Simulation summary

We ran HSE06 on the monoclinic Cu$_2$NiTi(010) surface (space group P2$_1$/m, monoclinic) (3.8 Å slab) and found that its calculated E$_g$ is 0.00 eV.

When sulfur-site bismuth in a sheet of SnSSe (on 1 of 12 sublattice sites) is calculated with PBEsol (remark: doubtful), the electron affinity χ is 5.58 eV.

When a neutral niobium-on-cobalt antisite defect (site 6 of 6) in monoclinic Co$_8$MoNb$_3$ (space group Cm, monoclinic) (36-atom supercell) is calculated with LDA, the near-Fermi-level density of states (DOS, window half-width ≈ 0.4 eV) is 1.404 states/eV per atom.

We ran WC on cubic VCoSrBaO$_6$ (space group F$\bar{4}$3m, cubic) (remark: doubtful: the cell and its end members may not have kept one structure) and found that its E$_{mix}$ (ref. Sr$_2$CoVO$_6$ and Ba$_2$CoVO$_6$, both Fm$\bar{3}$m) is 5.093 meV/atom.